| crystal | symmetry | system | lab value | method | remark | result |
|---|---|---|---|---|---|---|
| B8 baria | - | - | - | vdW-DF2 | - | lowest q = 0 optical phonon frequency ν_opt (minus sign if imaginary) 73.83 cm-1 |
| RbAgSe | P63/mmc | - | - | HSE06 | - | calculated density 4.961 g/cc; nearest-neighbor distance averaged over all atoms 2.977 Å; a 4.576 Å; lattice parameter c 10.05 Å; mean Rb-site bond distance (CN = 12) 3.646 Å |
| NaSbOCl4 | C2/m | - | - | r²SCAN+D3(BJ) | - | formation enthalpy -1.35 eV atom⁻¹ |
| Bi2Se3 (bismuth triselenide) | P2_1/m | biaxially strained by -1.5% in the (100) plane | unstrained Bi2Se3 (tetradymite, R-3m): band gap = 0.27 eV (298 K) | HSE06 | - | calculated minimum direct energy gap 1.585 eV; strain-induced change in total energy 2.600 meV/atom; avg. in-plane stress (+ = tension) -0.859 GPa |
| Ca3SrTe2S2 | Cmmm | biaxially strained by +0.75% in the (001) plane | - | PBEsol | - | strain-induced change in total energy 0.911 meV/atom; avg. in-plane stress (+ = tension) 0.685 GPa |
| CSe2 (carbon diselenide) | Cmce | under 1.5 GPa | - | rVV10 | without LO-TO splitting | highest optical phonon frequency at Γ 1230 cm-1 |
| ZrScSi4 | F-43m | - | - | MACE-MPA-0 (machine-learned potential) | - | mean atomic volume 15.8 Å³ per atom |
| Sc2Te3 (scandium sesquitelluride) | R-3 | - | - | r2SCAN | - | electron effective mass m* 0.94 m0 |
| rock-salt indium(II) telluride | - | -3% [111] uniaxial strain | - | N12 | without LO-TO splitting | highest optical phonon frequency at Γ 78 cm-1 |
| Sn3Pb3Se4S2 | P1 | - | - | r²SCAN+rVV10 | doubtful | electron effective mass m* 0.24 m0 |
| RuTaAs | F-43m | biaxially strained by -1.5% in the (111) plane | - | PBEsol | - | mean atomic volume 16.9 Å³ per atom |
| Zn3Cd3S2Se4 | P3m1 | - | - | PBEsol | - | formation enthalpy -0.62 eV atom⁻¹ |